Simulation summary

Mg2Si in P-62m, point defect Si_i×, 54-atom cell, Mg-rich growth conditions by PET-MAD-S 1.6 (machine-learned potential) -> E_form 0.32 eV